1. Ta substituting for Al at the Σ5 (310)[001] symmetric tilt grain boundary in L1_2-Al$_3$Sc, substitutional at the most compressed Al site, one solute per 1.06 nm²: r²SCAN (remark: not checked against measurements) segregation energy from a substitutional site in bulk Al3Sc (negative if bound) 0.20 eV
2. a-GeSe, reaction Ge-Se + CH3OH → Ge-OCH3 + H-Se of one molecule with one Ge-Se bond, at one 2.58 Å bond picked as typical, with the attacked Ge bonded to 2 Se and 1 Ge, and the leaving Se to 3 Ge at angles of 92° and 93° to the bond, before the molecule comes: r²SCAN+rVV10 (remark: a learned potential made the glass) Bader charge of the attacked Ge 0.61 e, Bader charge of the leaving Se -0.64 e
3. bond-breaking step SiIOCH(CH$_3$)$_2$* → CH$_3$CH(CH$_3$)O* + SiI* on C54-TiSi$_2$(131) (a < b < c) terminated in Si/Ti: rev-vdW-DF2 O-Si distance in the transition state (breaking bond) 2.35 Å, magnitude of the transition state's imaginary frequency (rigid slab) 184 cm-1, net Bader charge on the adsorbate in the transition state -0.83 e, zero-point correction to the forward barrier -0.03 eV
4. gaseous Sb(SiH3)3, name: tris(silyl)antimony: binary-encounter-Bethe (BEB) theory on G0W0 levels//ωB97X-D3(BJ) (remark: not checked against measurements) total electron-impact ionization cross section at 10 eV 0.285 Å², total electron-impact ionization cross section at 12 eV 1.68 Å², total electron-impact ionization cross section at 15 eV 4.94 Å², total electron-impact ionization cross section at 20 eV 10.2 Å², total electron-impact ionization cross section at 30 eV 16.5 Å², total electron-impact ionization cross section at 50 eV 19.6 Å²
5. cubic Y$_2$O$_3$ (Ia$\bar{3}$), Co$_{\mathrm{Y}}$ defect, Y site in a shell of 6 O, mean radius 2.28 Å, charge states +3 and +2 with net moments of 5 μB and 6 μB respectively: DD-r²SCAN (remark: the same atoms are lower as another defect; may be a broken-symmetry spin state; the spin is unsure) mass-weighted displacement ΔQ between the charge states (+3/+2) 2.89 amu^½ Å, largest displacement of an atom between the charge states (+3/+2) 0.20 Å
6. amorphous In-Ga-Zn oxide (In:Ga:Zn = 1:1:4), O atom (neighbours Ga at 1.82 Å (which has 4 O), Zn at 1.88 Å (4 O), Zn at 1.96 Å (4 O)), defect-free, quenched sample 6, 1 eV broadening, energy scale calibrated to ZnO's measured peak: r²SCAN with half a core hole (remark: such values missed their lab check; a learned potential made the glass) onset of the O K-edge absorption (where the cross-section reaches 0.25 Mb) 532.01 eV, centroid of the O K-edge absorption (over 528 to 548 eV) 539.13 eV, peak energy of the O K-edge absorption (1st of 2 peaks) 534.3 eV, peak energy of the O K-edge absorption (2nd of 2 peaks) 537.4 eV
7. ZrHfO$_4$ (Pc), Ta$_{\mathrm{Hf}}$ defect, total magnetic moment 1 μB for q = 0 and 2 μB for q = -1: DD-r²SCAN (remark: such values missed their lab check) relaxation energy (charge 0, from the geometry of charge -1) 0.89 eV, Huang Rhys factor (charge 0, from the geometry of charge -1) 15, effective phonon energy (charge 0, along the 0/-1 configuration coordinate) 51 meV, relaxation energy (charge -1, from the geometry of charge 0) 0.79 eV, Huang Rhys factor (charge -1, from the geometry of charge 0) 14, effective phonon energy (charge -1, along the 0/-1 configuration coordinate) 48 meV
8. NbB2 (P6/mmm), H migration by the interstitial mechanism, no tunneling, in the slowest direction, along [001]: PBEsol + harmonic transition-state theory on rescaled r²SCAN geometries and vibrations (remark: not checked against measurements; the real crystal is probably full of vacancies, unlike this ideal one; most of the impurity would be trapped at vacancies, so a measured diffusivity would be lower) log10 of the diffusivity in m²/s (100 °C) -22.7, log10 of the diffusivity in m²/s (400 °C) -15.1, log10 of the diffusivity in m²/s (800 °C) -11.7, activation energy of diffusion (Arrhenius slope at 400 °C) 1.25 eV, log10 of the diffusion prefactor D0 in m²/s (400 °C) -5.8
9. H$_2$ on Si-terminated tetragonal MoSi$_2$(112) with 8.1 preadsorbed Cl atoms per nm², 1.24 nm² surface supercell: r²SCAN+rVV10//rev-vdW-DF2 (remark: the same calculation in rev-vdW-DF2 missed its lab check on clean surfaces; the surface itself rearranges; the layer rearranges into a lower form than its reference; may include a further rebuilding of the surface) adsorption energy (negative if bound) -0.05 eV, change in adsorption energy from the clean surface (positive if weaker) 0.00 eV
10. bare Ir(111), ordered monolayer of the thiol C11H24OS (R-SH → RS* + ½ H2, R = 11-hydroxyundecyl), 3.93 molecules per nm², 1 per cell: BEEF-vdW on rev-vdW-DF2 geometries (remark: not checked against measurements) work function of the uncoated surface 5.71 eV
11. amorphous GaZnO_x (Ga/Zn = 1/1), O atom (bonded to 2 Ga and 1 Zn; 2.52 Å from the defect) at interstitial H (charge -1; as H on metal; nearest metals Zn at 1.6 Å, Zn at 1.7 Å, Ga at 3.2 Å, Ga at 3.2 Å and Ga at 3.5 Å): LAK on r²SCAN geometries (remark: such values missed their lab check; a learned potential made the glass; usually not the lowest form at this charge; includes a lasting rearrangement of the glass) quadrupole coupling C_Q of ¹⁷O -3.66 MHz
12. amorphous mixed oxide of indium, gallium and zinc in the atomic proportions 1:2:1, O atom (neighbours Ga at 1.80 Å (which has 4 O), Ga at 1.89 Å (5 O), Ga at 1.97 Å (5 O)), quenched sample no. 8, free of defects, convolved with a 1 eV broadening function, energies calibrated on the observed peak of ZnO: LAK with a full core hole on r²SCAN geometries (remark: such values missed their lab check; a learned potential made the glass) onset of the O K-edge absorption (where the cross-section reaches 0.25 Mb) 532.46 eV, centroid of the O K-edge absorption (over 528 to 548 eV) 539.08 eV, peak energy of the O K-edge absorption (1st of 3 peaks) 535.0 eV, peak energy of the O K-edge absorption (2nd of 3 peaks) 541.3 eV, peak energy of the O K-edge absorption (3rd of 3 peaks) 544.2 eV
13. aqueous [Hf(C6H4NO2)(OH)5]²⁻, pentagonal bipyramidal, singlet, ligand bound by 1 carboxyl O and 1 ring N; ligand, in any protonation state: picolinate: B3LYP-D4/C-PCM with no outer waters O-H bond length of the most positive H 0.966 Å, zero-point energy 408.3 kJ/mol, coordination number of Hf 7
14. hexagonal La$_2$O$_3$ (P$\bar{3}$m1), (V$_{\mathrm{O}}$–Si$_{\mathrm{La}}$) defect complex, charge 0, spin 1/2, on the O site with 4 La at a mean 2.39 Å, about Cs symmetry, nucleus: O with 4 La at 2.36 to 2.41 Å, 4.66 Å from the atom with the most spin: HSE06 (remark: this charge is never the stable one) isotropic ¹⁷O hyperfine coupling a -1.83 MHz, axial ¹⁷O hyperfine coupling b (A∥ = a + 2b) -1.67 MHz, net spin on the atom (in its Voronoi cell) 0.027 electrons, net p spin on the atom (in its PAW sphere) 0.007 electrons
15. zinc-blende GaSb (F$\bar{4}$3m), (V$_{\mathrm{Sb}}$–Si$_{\mathrm{Sb}}$) defect complex, charge 0, atom: Ga with 1 Si at 2.39 Å and 2 Sb at 2.64 Å, 2.4 Å from the defect: PBEsol ΔSCF on r²SCAN geometries (remark: such values missed their lab check, which had only other elements; one k-point can split like atoms by about 0.3 eV; less sure, as charge may have moved towards the hole) core-level Ga 2p binding-energy shift (relative to the perfect crystal) 0.18 eV
16. β-Si3N4(0001) with 6.0 NH2 and 6.0 NH per nm², band of the symmetric C-H stretch of CH3 bonded to N (mixed with the C-H stretch of CH2 bonded to C and N; one mode per cell) at the reacting site before the step N-Hf(NH2)(NEtMe)2* + NH3 → N-Hf(NH2)2(NEtMe)* + HNEtMe (earlier: Hf(NEtMe)4 binds at N-H and loses NEtMe as HNEtMe, then NH3 replaces the grafted group's NEtMe with NH2, releasing HNEtMe), 1.5 nm² cell: rev-vdW-DF2 mean length of the stretching bonds 1.112 Å